Calculated properties

At the MS2 level, tetragonal CdSr2H6 (I4/mmm, No. 139) shows a theoretical minimum vertical band gap of 2.618 eV.

According to r²SCAN, orthorhombic Ba2HgSbBi (Cmc21, No. 36) ((001) biaxial strain, ε = +0.75%) (remark: doubtful: the gap is so narrow that the bands may be crossed or inverted) has a theoretical minimum vertical band gap of 0.093 eV.

At the PBEsol+D3(BJ) level, cubic PbCaK2I6 (Fm-3m, No. 225) (same cell size and shape as K2CaPbBr6) shows a theoretical minimum vertical band gap of 3.057 eV.

At the HSE03 level, Mg2TiO4 (I4/mmm) shows a theoretical minimum vertical band gap of 3.334 eV.